Simulation summary

At the HSE06 level, a Vac_{O}-N_{O} pair in sinoite (Si2N2O) (charge +2, spin 1/2, about Cs symmetry, nucleus: Si with 1 O at 1.61 Å and 3 N at 1.70 to 1.75 Å, 4.18 Å from the atom with the most spin, mean of 2 alike) (remark: the isotropic part lacks core polarization) shows a smallest-magnitude principal value of the ²⁹Si hyperfine tensor of -2.87 MHz, a ²⁹Si principal hyperfine coupling constant (intermediate in magnitude) of -3.07 MHz and a ²⁹Si HF tensor principal value Aii (largest in magnitude) of -4.84 MHz. At the rev-vdW-DF2 level, SiOCH(CH2N(CH3)2)(CH3) adsorbed on Ni/Si-terminated NiSi(010) (axes b < a < c) shows an oxygen–silicon bond length in the adsorbate of 1.66 Å. According to RPA+rSE@PBEsol//r2SCAN+rVV10, SiCl4 on amorphous Al2O3 with 7.2 OH/nm² (not dissociated, surface concentration 0.90E14 cm-2) (remark: not checked against measurements; one small patch, and a learned potential made the glass; the surface is metastable, as it has a lower form; a bond of the surface opens) has a binding energy to the surface (negative if bound) of -0.77 eV. At the r2SCAN+rVV10 level, a t-Hf0.5Zr0.5O2 (101) slab in vacuum (P42/nmc, 5 cation layers) (indexed with a = 3.6 Å, b = 3.6 Å, c = 5.2 Å, Hf and Zr on alternating planes, each surface with 4 added O in peroxide form per 45 Å²) (remark: not checked against measurements; it may have no barrier to the lower form; only metastable; the k-mesh can miss a band edge) shows an E_vac − E_CBM(bulk) at the surface with the higher vacuum level of 3.46 eV and an electron affinity (EA) based on the bulk conduction band edge, on the side where the vacuum level is lower of 3.00 eV. At the r²SCAN level, Ru migration by the interstitial mechanism in HfO2 in Pca21 (path: the lowest for long-range travel along one line, charge +1) (remark: a loosely converged saddle; not checked against measurements) shows a diffusion barrier of 2.49 eV. According to rev-vdW-DF2//r2SCAN+rVV10, the reaction MoO2Cl2 → MoO2Cl* + Cl* at a full inhibitor layer of aniline (bound by aniline → C6H6N* + ½ H2; 1.9 per nm²), less one molecule per cell, on Ru(0001) (clean surface) (lateral cell area: 1.57 nm²) (remark: not checked against measurements) has a reaction energy from the separated reactants to the adsorbed products of -3.44 eV. At the r2SCAN-D4/SMD//B3LYP-D4 level, the aqueous cleavage of the Si-H bond of Si(GeH3)3-H (a cluster model of SiGe) by HF (3 further explicit waters, etchant at 1 mol/L, associative path) (remark: this method missed its lab check) shows a Gibbs free energy of the reactant complex relative to the separated reactants at 25 °C of 28.5 kJ mol⁻¹, a Gibbs free energy of the intermediate (adduct) relative to the separated reactants at 25 °C of 81.5 kJ mol⁻¹, a Gibbs free energy ΔG at 25 °C of the second transition state, in which the Si–H bond breaks and hydrogen is transferred, referenced to infinitely separated reactants of 73.7 kJ mol⁻¹ and a free energy of the product complex with respect to the isolated reactants at 25 °C of -19.8 kJ mol⁻¹. At the PBEsol level, Sn_{Si} in c-Si (charge state q = 0) shows an on-site IFC of Sn (isotropic) of 12.0 eV/Å². At the DD-PBE0 on r2SCAN geometries level, interstitial Na in a-SiCN:H with 39 at.% H (average of the lowest-energy sites of the cells) (remark: not checked against measurements; the glass is a bond-switching model; charge or spin leaves the guest in some cells) shows a (1+/0) thermodynamic transition level above the valence band edge of 4.12 eV. At the transition-state theory with Eckart tunneling on ωB97M-V//ωB97X-D3(BJ) level, the gas-phase reaction Si(CH3)3(N(CH3)2) + SiH3NHSiH3 → Si(CH3)3(N(SiH3)2) + HN(CH3)2 (second reactant: a molecular model of an imide bridge; surface modeled: silicon nitride) (remark: not checked against measurements) shows a log10 of the high-pressure-limit rate constant (cm³ molecule⁻¹ s⁻¹) at 100 °C of -31.9, a log10 of the high-pressure-limit rate constant (cm³ molecule⁻¹ s⁻¹) at 200 °C of -28.7, a log10 of the high-pressure-limit rate constant (cm³ molecule⁻¹ s⁻¹) at 300 °C of -26.6 and a log10 of the high-pressure-limit rate constant (cm³ molecule⁻¹ s⁻¹) at 400 °C of -25.2. At the B3LYP-D4/C-PCM with no outer waters level, [Cu(C5HF6O2)(H2O)2] dissolved in water (distorted tetrahedral, singlet, ligand bound by 2 carbonyl O; ligand, in any protonation state: hexafluoroacetylacetonate) shows a shortest bond length from Cu to the ligand's carbonyl O of 2.065 Å, a longest bond length from Cu to the ligand's carbonyl O of 2.082 Å, a shortest bond distance between copper and an aqua ligand of 2.098 Å and a d_max(Cu–OH2) of 2.214 Å. At the HSE06-D3//r2SCAN+rVV10 level, CF2 on a Ge(100)-(2×1) slab whose dimers each hold one OH and one H, with all OH on the same side of the row (coverage 0.78 per nm², reacted: CHOF2 (with OH from the surface, on Ge)) (remark: not checked against measurements; other products may be lower) shows a reactive adsorption energy E_ads vs. gas-phase adsorbate (more negative = stronger binding) of -2.66 eV.